First-principles data

Crystal; System; Functional; Result
gadolinium-doped wurtzite GaN (33.3% of cation sites); (0001) film, -1% biaxial strain, one Ga32Gd16N48 SQS; r2SCAN+rVV10; "effective coordination of Ga atoms 3.9; average bond length lav of Ga 1.968 Å; effective coordination of Gd atoms 4.0; average bond length lav of Gd 2.255 Å; effective coordination of N atoms 3.5; average bond length lav of N 2.015 Å"
wurtzite-type GaN with zinc substituted on 25% and hafnium on 25% of the cation sites; stress-free, Ga24Zn12Hf12N48 SQS supercell, one configuration; r2SCAN+rVV10; "effective coordination of Ga atoms 3.9; average bond length lav of Ga 1.953 Å; effective coordination of Zn atoms 3.9; average bond length lav of Zn 2.036 Å; effective coordination of Hf atoms 3.9; average bond length lav of Hf 2.048 Å"
wurtzite-type GaN with calcium substituted on 8.33% and titanium on 8.33% of the cation sites; stress-free, Ga40Ca4Ti4N48 SQS supercell, one configuration; r2SCAN+rVV10; "effective coordination of Ga atoms 3.9; average bond length lav of Ga 1.949 Å; effective coordination of Ca atoms 4.0; average bond length lav of Ca 2.254 Å; effective coordination of Ti atoms 3.9; average bond length lav of Ti 1.940 Å"
ZB GaN containing 20.8% boron (cation basis); stress-free, Ga38B10N48 SQS supercell, one configuration; r2SCAN+rVV10; "effective coordination of Ga atoms 4.0; average bond length lav of Ga 1.929 Å; effective coordination of B atoms 3.8; average bond length lav of B 1.628 Å; effective coordination of N atoms 3.3; average bond length lav of N 1.809 Å"
Gd-substituted GaN in the layered hexagonal phase, kept flat, with Gd at 16.7% cation-site occupancy; epitaxially strained to the (0001) plane of the wurtzite phase at -3% biaxial strain, single Ga40Gd8N48 SQS; r2SCAN+rVV10; "effective coordination of Ga atoms 3.2; average bond length lav of Ga 1.870 Å; effective coordination of Gd atoms 4.0; average bond length lav of Gd 2.251 Å; effective coordination of N atoms 2.9; average bond length lav of N 1.887 Å"
B-substituted Ga0.75Sc0.25N in the layered hexagonal phase, kept flat, with B at 12.5% cation-site occupancy; stress-free, Ga30Sc12B6N48 SQS supercell, one configuration; r2SCAN+rVV10; "effective coordination of Ga atoms 3.6; average bond length lav of Ga 1.952 Å; effective coordination of B atoms 2.7; average bond length lav of B 1.464 Å; effective coordination of Sc atoms 4.3; average bond length lav of Sc 2.104 Å"
layered hexagonal (held flat) GaN with Sc on 4.17% of the cation sites; stress-free, one quasi-random Ga46Sc2N48 cell; r2SCAN+rVV10; "effective coordination of Ga atoms 3.5; average bond length lav of Ga 1.942 Å; effective coordination of Sc atoms 4.4; average bond length lav of Sc 2.094 Å; effective coordination of N atoms 3.6; average bond length lav of N 1.947 Å"
zinc blende GaN; fully relaxed cell; r2SCAN+rVV10; "effective coordination of Ga atoms 4.0; average bond length lav of Ga 1.944 Å; effective coordination of N atoms 4.0; average bond length lav of N 1.944 Å"
GaN in the zinc blende structure with beryllium occupying 8.33% of the cation sites and oxygen 8.33% of the anion sites; stress-free, Ga44Be4N44O4 SQS supercell, one configuration; r2SCAN+rVV10; "effective coordination of Ga atoms 4.0; average bond length lav of Ga 1.937 Å; effective coordination of Be atoms 3.5; average bond length lav of Be 1.758 Å; effective coordination of N atoms 3.9; average bond length lav of N 1.918 Å"
scandium-doped wurtzite GaN (8.33% of cation sites); (0001) film, +3% biaxial strain, one Ga44Sc4N48 SQS; r2SCAN+rVV10; "effective coordination of Ga atoms 4.0; average bond length lav of Ga 1.976 Å; effective coordination of Sc atoms 4.0; average bond length lav of Sc 2.096 Å; effective coordination of N atoms 4.0; average bond length lav of N 1.983 Å"
GaN in the zinc blende structure with beryllium occupying 2.08% of the cation sites and oxygen 2.08% of the anion sites; stress-free, Ga47BeN47O SQS supercell, one configuration; r2SCAN+rVV10; "effective coordination of Ga atoms 4.0; average bond length lav of Ga 1.942 Å; effective coordination of Be atoms 3.1; average bond length lav of Be 1.741 Å; effective coordination of N atoms 4.0; average bond length lav of N 1.937 Å"
wurtzite-type GaN with calcium substituted on 12.5% and titanium on 12.5% of the cation sites; stress-free, Ga36Ca6Ti6N48 SQS supercell, one configuration; r2SCAN+rVV10; "effective coordination of Ga atoms 3.9; average bond length lav of Ga 1.952 Å; effective coordination of Ti atoms 3.9; average bond length lav of Ti 1.931 Å; effective coordination of Ca atoms 4.0; average bond length lav of Ca 2.263 Å"
ZB Ga0.75Sc0.25N containing 2.08% gadolinium (cation basis); stress-free, Ga35Sc12GdN48 SQS supercell, one configuration; r2SCAN+rVV10; "effective coordination of Ga atoms 4.0; average bond length lav of Ga 1.961 Å; effective coordination of Sc atoms 4.0; average bond length lav of Sc 2.069 Å; effective coordination of Gd atoms 4.0; average bond length lav of Gd 2.218 Å"
Hf0.5Zr0.5O2 (polar orthorhombic Pca2₁) doped with Ga on 6.25% of the cation sublattice and charge-balanced by vacancies on 1.56% of O sites; (111) film, 0% biaxial strain, one Hf15Zr15Ga2O63 SQS; r2SCAN+rVV10; "effective coordination of Ga atoms 5.0; average bond length lav of Ga 1.963 Å; effective coordination of Hf atoms 6.7; average bond length lav of Hf 2.127 Å; effective coordination of Zr atoms 6.5; average bond length lav of Zr 2.135 Å"
ytterbium-doped wurtzite GaN (33.3% of cation sites); stress-free, Ga32Yb16N48 SQS supercell, one configuration; r2SCAN+rVV10; "effective coordination of Ga atoms 4.0; average bond length lav of Ga 1.969 Å; effective coordination of Yb atoms 4.0; average bond length lav of Yb 2.187 Å; effective coordination of N atoms 3.7; average bond length lav of N 2.014 Å"
Lu-substituted GaN in the layered hexagonal phase, kept flat, with Lu at 16.7% cation-site occupancy; epitaxially strained to the (0001) plane of the wurtzite phase at +2% biaxial strain, single Ga40Lu8N48 SQS; r2SCAN+rVV10; "effective coordination of Ga atoms 3.2; average bond length lav of Ga 1.903 Å; effective coordination of Lu atoms 4.4; average bond length lav of Lu 2.162 Å; effective coordination of N atoms 3.1; average bond length lav of N 1.926 Å"
monoclinic ZrO2 (P21/c) alloyed with Ga and Nb at 12.5% and 12.5% of the metal sites, respectively; stress-free, Zr24Ga4Nb4O64 SQS supercell, one configuration; r2SCAN+rVV10; "effective coordination of Ga atoms 5.3; average bond length lav of Ga 1.990 Å; effective coordination of Zr atoms 6.5; average bond length lav of Zr 2.128 Å; effective coordination of Nb atoms 6.1; average bond length lav of Nb 2.023 Å"
scandium-doped wurtzite GaN (16.7% of cation sites); (0001) film, 0% biaxial strain, one Ga40Sc8N48 SQS; r2SCAN+rVV10; "effective coordination of Ga atoms 4.0; average bond length lav of Ga 1.952 Å; effective coordination of Sc atoms 4.0; average bond length lav of Sc 2.069 Å; effective coordination of N atoms 3.9; average bond length lav of N 1.966 Å"
wurtzite-phase Ga0.75Sc0.25N in which 2.08% vacancies on the cation sublattice are compensated by 2.08% vacancies on the nitrogen sublattice; stress-free, Ga35Sc12N47 SQS supercell, one configuration; r2SCAN+rVV10; "effective coordination of Ga atoms 3.9; average bond length lav of Ga 1.950 Å; effective coordination of Sc atoms 3.9; average bond length lav of Sc 2.075 Å; effective coordination of N atoms 3.8; average bond length lav of N 1.974 Å"
La-substituted GaN in the layered hexagonal phase, kept flat, with La at 8.33% cation-site occupancy; epitaxially strained to the (0001) plane of the wurtzite phase at +2% biaxial strain, single Ga44La4N48 SQS; r2SCAN+rVV10; "effective coordination of Ga atoms 3.3; average bond length lav of Ga 1.905 Å; effective coordination of La atoms 4.1; average bond length lav of La 2.308 Å; effective coordination of N atoms 3.1; average bond length lav of N 1.904 Å"
wurtzite-type GaN with magnesium substituted on 16.7% and hafnium on 16.7% of the cation sites; (0001) film, +2% biaxial strain, one Ga32Mg8Hf8N48 SQS; r2SCAN+rVV10; "effective coordination of Ga atoms 3.9; average bond length lav of Ga 1.970 Å; effective coordination of Mg atoms 4.0; average bond length lav of Mg 2.085 Å; effective coordination of Hf atoms 4.0; average bond length lav of Hf 2.058 Å"